Computed values

When the gas-phase oxidative-addition pathway from Rh(CH2CHCH2)(CO)2 + H2S to RhH(CH2CHCH2)(SH)(CO)2 is calculated with transition-state theory with Eckart tunneling on PBE0-D3(BJ)//ωB97X-D3(BJ) (remark: the same calculation in ωB97M-V missed its lab check on rates; may be far slower at low pressure), the log10 of the bimolecular rate constant in cm³/(molecule·s) at 100 °C (high-pressure limit) is -22.0, the log10 of the bimolecular rate constant in cm³/(molecule·s) at 200 °C (high-pressure limit) is -20.2, the log10 of the bimolecular rate constant in cm³/(molecule·s) at 300 °C (high-pressure limit) is -19.0 and the log10 of the bimolecular rate constant in cm³/(molecule·s) at 400 °C (high-pressure limit) is -18.2. When a free-standing [110] NW (diameter 0.57 nm) of Au-Al compound AuAl2 [#225] (6 atoms per repeat, as Al4Au2) is calculated with DFT (r2SCAN) (remark: partly reconstructed from the ideal cut; magnetic here, unlike the bulk, perhaps spuriously), the average relaxation-induced bond strain with respect to the ideal as-cut geometry is 1.6 % and the maximum wire width measured from nucleus to nucleus is 4.1 Å. When thermal atomic layer deposition of molybdenum on Mo(110) from bis(cyclopentadienyl)molybdenum dihydride with HCOOH as the co-reactant (doses: 10 Pa for 2 s then 100 Pa for 10 s, with 5 s purges) is calculated with a mean-field microkinetic model on RPBE//rev-vdW-DF2 (worse than guessing on published processes) (remark: this model missed its lab check; the precursor already loosens a ligand as it lands; the model has no sink for the precursor's carbon, so any that stays limits growth; self-limited growth), the net Mo GPC at 400 °C is 1.2 atoms/nm². When subsurface interstitial O under the Cu(100) surface (the most weakly bound atom of an adsorbed layer of 5.1 O atoms/nm² (3 per cell), with the others left on the surface, most stable site up to 2.15 Å deep) is calculated with BEEF-vdW on rescaled rev-vdW-DF2 geometries (remark: the same calculation in rev-vdW-DF2 missed its lab check on pure metals), the ΔE vs. O(ads) is 1.06 eV. We ran PBEsol on HSE06 geometries on the silicon-silicon pair (Si(Hf)–Si(Hf)) in monoclinic HfO2 [#14] (charge +1, spin 1/2, about C1 symmetry, nucleus: Si with 5 O at 1.70 to 1.89 Å, part of the defect, 1.75 Å from the atom with the most spin) (remark: the isotropic part lacks core polarization) and found that its ²⁹Si a_iso is 15.5 MHz and its axial component b of the ²⁹Si hyperfine tensor (A∥ = a + 2b) is -0.61 MHz. We ran G0W0@ωB97X-D3(BJ)//ωB97X-D3(BJ) on gaseous InCl(AsH3) (name: (arsine)chloroindium) (remark: not checked against measurements) and found that its ionisation energy of occupied level 2, counted from the highest, degenerate levels grouped is 10.2 eV, its ionisation energy of occupied level 3, counted from the highest, degenerate levels grouped is 10.6 eV, its ionisation energy of occupied level 4, counted from the highest, degenerate levels grouped is 10.9 eV, its ionisation energy of occupied level 5, counted from the highest, degenerate levels grouped is 13.0 eV, its ionisation energy of occupied level 6, counted from the highest, degenerate levels grouped is 13.4 eV and its ionisation energy of occupied level 7, counted from the highest, degenerate levels grouped is 13.4 eV. When the reaction H2O(g) → OH* + H* (dissociative adsorption; OH goes to the In atom and H to the Sb atom) at two bonded surface atoms (bare In and bare Sb) on clean InSb(110) (1.80 nm² cell) is calculated with RPBE//r2SCAN+rVV10 (remark: not checked against measurements), the E_ads of the unreacted molecule (negative = bound) is -0.33 eV and the energy of the product relative to the separated reactants is 0.74 eV. When the arsenic-vacancy pair (As(Ga)–v(Ga)) in zinc-blende GaAs [#216] (charge -2, spin 1/2, about Cs symmetry, nucleus: As with 4 As at 2.50 to 2.58 Å, part of the defect, 2.58 Å from the atom with the most spin) is calculated with r2SCAN on HSE06 geometries (remark: the isotropic part lacks core polarization; in a test radical the isotropic part was over 25% off the all-electron value), the A_iso(⁷⁵As) is 2396 MHz and the ⁷⁵As anisotropic hyperfine constant b (A∥ = a + 2b) is 16.8 MHz. We ran r2SCAN ΔSCF on r2SCAN+rVV10 geometries on a surface Si atom (bonded to 2 Si and 3 Ti, and to O and C of the adsorbate; level with the adsorbate-free surface's top heavy atom; one of 2 alike) beside intact adsorbed Mo(CO)6 on clean (001) face of TiSi2 in the C54 structure (coverage 0.64 per nm²) (remark: its lab check passed, but had no case like this; the thin slab distorts; the surface is metastable, as it has a lower form; at best metastable, as a reacted form is lower) and found that its Si 2p3/2 core-level binding energy (CLBE, Fermi-level reference, aligned to one measured peak) is 100.20 eV, its Si 2p3/2 chemical shift referenced to the substrate's own Si 2p3/2 line is 1.23 eV, its initial-state term of ΔE_B(Si 2p3/2) relative to the substrate line is 1.06 eV and its final-state contribution to the Si 2p3/2 core-level shift relative to the substrate peak is 0.17 eV. When an O atom (bonded to 4 In; 2.46 Å from the defect) at an O vacancy holding one H (charge +1; as H on metal; the missing O was bonded to 3 In and 1 Zn; nearest metals In at 2.2 Å, In at 2.3 Å, Zn at 2.7 Å, In at 2.7 Å and Zn at 3.6 Å) in amorphous indium gallium zinc oxide with an atomic ratio of In:Ga:Zn = 10:1:1 is calculated with LAK on r2SCAN geometries (remark: such values missed their lab check; a learned potential made the glass; the sign means little, as η is near 1), the ¹⁷O quadrupolar coupling constant C_Q is -2.69 MHz. When the band of the symmetric Si-Cl stretch of Cl bonded to Si (one mode per cell) at the reacting site after the step O-H* + Si(nPr)Cl3 → O-SiCl3* + C3H8 on hydroxylated α-cristobalite SiO2(101) (single silanols, 4.9 OH/nm²) (1.6 nm² cell) is calculated with r2SCAN+rVV10 (remark: the product may have lower forms), the average interatomic distance in the bonds that stretch is 2.025 Å and the Cartesian force constant of the bonded pair projected onto the bond axis is 15.8 eV/Å². We ran r2SCAN+rVV10 on gold cluster (n = 2) on a bare InP(110) substrate (lowest heaped or upright form) and found that its r_min(Au-Au) within the cluster is 2.50 Å, its shortest adsorbate–P(surface) distance is 2.32 Å, its net Bader charge of the cluster is -0.36 e, its Hirshfeld-partitioned net spin moment on the supported cluster is 0.0 μB and its cluster–substrate binding energy excluding the relaxation of the detached cluster (positive = bound) is 2.17 eV. We ran binary-encounter-Bethe (BEB) theory on G0W0 levels//ωB97X-D3(BJ) on gaseous GaF2Cl (name: chlorodifluorogallium) (remark: this method missed its lab check) and found that its maximum of the total ionization cross section σ_ion(E) for electron collisions is 7.84 Å². When the O atom (of those within 4 Å) whose 1s level changes most at an O vacancy holding one H (charge +1) in non-crystalline In-Zn oxide of metal composition In:Zn = 1:3 is calculated with HSE06 ΔSCF on r2SCAN geometries (remark: not checked against measurements; a learned potential made the glass; some sites aren't minima in HSE06; some sites include a lasting rearrangement of the glass), the 1σ width of the O 1s core-level shift (CLS) distribution for 21 sites is 0.33 eV. We ran HSE06 on r2SCAN geometries on a Ga atom (bonded to 5 O; 3.62 Å from the defect) (the lower in coupling of 2 such) at an O vacancy (charge 0; the missing O was bonded to 1 In and 2 Ga; nearest metals In at 1.3 Å, Ga at 1.8 Å, Ga at 2.4 Å, In at 3.3 Å and Zn at 3.5 Å) in amorphous In-Ga-Zn oxide (In:Ga:Zn = 2:3:1) (remark: such values missed their lab check; a learned potential made the glass) and found that its ⁷¹Ga quadrupolar coupling constant C_Q is -11.1 MHz. We ran r2SCAN+rVV10 on the reaction Sn(CH3COO)3* + F* → Sn vacancy + SnF(CH3COO)3(g) at a top Sn atom (originally bonded to 6 F) on SnF4 (001) (1.65 nm² cell) (remark: not checked against measurements) and found that its etch product desorption energy is 3.98 eV. When the open step (edge ∥ [11-2]) on the (111) surface (Ti termination) of titanium nitride TiN [#225] (unreconstructed, one layer high, from the vicinal (153) surface with terraces 4.5 Å wide, second lowest-energy edge termination in PBEsol at midway chemical potentials, whose least coordinated atom is Ti with 2 neighbours, stoichiometric) is calculated with RPBE on rescaled PBEsol geometries (remark: such dipoles came out smaller than the few measured ones), the step dipole moment per repeat unit (positive when it reduces the work function) is 0.951 D. When iridium substituting for scandium in scandium aluminum nitride ScAl7N8 [#8] (an ordered alloy) is calculated with hybrid DFT (HSE06) (remark: spin-orbit coupling matters here, and is left out; less sure for a partly filled d or f shell; a charge may not be stable; the host's gap may be too narrow), the E(2−/3−) - E_VBM is 5.11 eV, the E_CBM - E(2−/3−) is 0.24 eV, the E(3−/4−) - E_VBM is 5.29 eV and the E_CBM - E(3−/4−) is 0.05 eV. We ran r2SCAN+rVV10 on the reaction Si-Si + HBr → Si-Br + H-Si of one molecule with one Si-Si bond in H12Si108 model of a-Si:H with 10% H (at one 2.43 Å bond picked for a low transition state, with the attacked Si bonded to 4 Si, and the leaving Si to 4 Si at angles of 94°, 104° and 126° to the bond) (remark: not checked against measurements; a learned potential made the glass; some cells of the glass have a lower form) and found that its reactant complex energy with respect to the isolated molecule and the empty glass is -0.42 eV. We ran PBEsol on HSE06 geometries on rhodium substituting for titanium in antiferrodistortive SrTiO3 (charge +1, spin 1, about C1 symmetry, nucleus: Sr with 12 O at 2.66 to 2.86 Å, 3.38 Å from the atom with the most spin) (remark: some of the distortion may be the host's own; the isotropic part lacks core polarization) and found that its ⁸⁷Sr Fermi contact constant a is -1.18 MHz and its axial hyperfine constant b(⁸⁷Sr) (with A∥ = a + 2b) is -0.30 MHz. When gaseous SbMe2(OiPr) (name: isopropoxodimethylantimony) is calculated with binary-encounter-Bethe (BEB) theory on Hartree-Fock orbitals with an ωB97M-V threshold (remark: this method missed its lab check), the maximum of the total ionization cross section σ_ion(E) for electron collisions is 19.5 Å². We ran hybrid DFT (HSE06) on the aluminum-oxygen pair (Al(B)–O(N)) in h-BN [#194] (at the measured lattice, charge 0, spin 1/2, about Cs symmetry, nucleus: O with 2 B at 1.43 Å and 1 Al at 1.88 Å, part of the defect, 3.26 Å from the atom with the most spin) and found that its local p-channel spin population (PAW-sphere projection) is 0.029 electrons. We ran DFT (r2SCAN) on an O atom (bonded to 2 In and 1 Ga; 2.48 Å from the defect) at an O vacancy holding two H (charge +2; as one H on metal and a hydroxyl; the missing O was bonded to 4 In; nearest metals In at 2.1 Å, In at 2.2 Å, In at 2.5 Å, In at 2.6 Å and Ga at 3.6 Å) in non-crystalline In-Ga oxide of metal composition In:Ga = 2:1 (remark: such values missed their lab check; a learned potential made the glass) and found that its ¹⁷O quadrupolar coupling constant C_Q is 4.58 MHz and its EFG tensor asymmetry is 0.73. We ran ωB97M-V/SMD//B3LYP-D4 on Ge-H oxidation in GeH3-H by H2O2 with F⁻ in water (3 further explicit waters, etchant at 1 mol/L, its parts already together, one-step oxidation) (remark: this method missed its lab check; the change with temperature is unreliable; probably too high, as this functional overestimates saddles with a long O-O bond; ωB97M-V's barriers for Ge and SiGe are far above those from measured etch rates) and found that its Gibbs free energy barrier at 80 °C (largest rise from the reactants or any preceding minimum) is 172.4 kJ mol⁻¹ and its lg(k/s⁻¹) per bond from Eyring theory at 80 °C and c(preassociated etchant) = 1 mol/L is -12.6.